Cu(111) (clean surface), reaction Ru(EtCp)2 → C14H17Ru* + H* (by C-H scission; Ru(EtCp)2 = bis(ethylcyclopentadienyl)ruthenium) at a full inhibitor layer of 2,2,6,6-tetramethyl-3,5-heptanedione (enol) (bound by Hthd → C11H19O2* + ½ H2; 1.3 per nm²), 1.48 nm² cell
functional: r²SCAN+rVV10
remark: the inhibitors move aside, over an unknown barrier
Bader partial charge on the reacting Cu atom in the transition-state structure: 0.17 e
Bader partial charge on the reacting C atom in the transition-state structure: -0.18 e
Bader partial charge on the reacting H atom in the transition-state structure: -0.13 e

Cu2O(100) with 5.6 bridging OH per nm² (a model of copper's native oxide), reaction HfCp2Me2 → Hf(C5H5)2Me* + Me* (with one of the surface's OH pulled off it and onto the Hf in the product's settled form, so that the unit has no bond to the surface; HfCp2Me2 = bis(cyclopentadienyl)dimethylhafnium), 1.43 nm² cell
functional: r²SCAN+rVV10
Bader partial charge on the reacting Cu atom in the transition-state structure: 0.64 e
Bader partial charge on the reacting O atom in the transition-state structure: -1.23 e
Bader partial charge on the reacting Hf atom in the transition-state structure: 2.23 e
Bader partial charge on the reacting C atom in the transition-state structure: -0.50 e